Simulation summary

Task: estimate the rev-vdW-DF2 on r2SCAN+rVV10 geometries result for one N2 molecule in non-crystalline HfAl₂O₅ (at one cell's bottleneck, in a ring of 4 Al, 1 Hf and 5 O atoms, centred 1.92 Å from the nearest atom of the undisturbed glass, closest contact N to Hf 2.29 Å) (remark: not checked against measurements; a learned potential made the glass; for the intact gas, which may also react with the glass).
Answer: permeation barrier (highest point on the lowest-barrier path through the glass, relative to the free gas) 4.29 eV